Crystal, Space group, Functional, Energy of formation [eV per atom]
intermetallic Y2Pt4Zn5, Fmmm, r2SCAN meta-GGA, -0.80
hafnium titanium tin carbide (HfTi3Sn2C2), P3m1, r2SCAN meta-GGA, -0.79